DFT results

formula & space group & case & functional & remark & Fermi contact hyperfine parameter a of ¹¹⁵In [MHz] & axial hyperfine parameter b for indium-115 (with A∥ = a + 2b) [MHz] \\
\hline
bixbyite In$_2$O$_3$ & Ia$\bar{3}$, #206 & $\mathrm{Be_{In}}$ center, charge +1, spin 1, on the In site with 6 O at a mean 2.19 Å, about C1 symmetry, nucleus: In with 6 O at 2.12 to 2.27 Å, 2.23 Å from the atom with the most spin & HSE06 & a lower, rearranged state exists; the isotropic part lacks core polarization & -37.0 & -1.26 \\
zinc blende InP & F$\bar{4}$3m, #216 & $\mathrm{v_{P}}$-$\mathrm{Si_{In}}$, charge +1, spin 1/2, about Cs symmetry, nucleus: In with 4 P at 2.54 to 2.60 Å, 4.02 Å from the atom with the most spin & DD-PBE0 on HSE06 geometries & the isotropic part lacks core polarization & 160 & 13.4 \\